First-principles data

Task: estimate the HSE06 result for MnFe3 (Pm-3n) (remark: doubtful: the cell and its end members may not have kept one structure).
Answer: enthalpy of mixing ΔH_mix with respect to pure Pm-3n manganese and Pm-3n iron -349.4 meV/atom

Q: What does r²SCAN give for AuCd-type MoPt ([001] axis strained uniaxially by -1%)?
A: The maximum distance from Mo to its first-shell neighbors is 2.811 Å and the average strain perpendicular to the loading direction is 0.251 %.

Task: estimate the LDA result for AlCuTi (P6_3/mmc).
Answer: electronic density of states near the Fermi level (within about 0.2 eV) 0.902 states/eV per atom

Q: What does r²SCAN give for Sc2Te (P-3m1)?
A: The (ρλ)_ab is 15.78 10⁻¹⁶ Ω m² and the product of resistivity and electron mean free path along the c direction is 18.62 10⁻¹⁶ Ω m².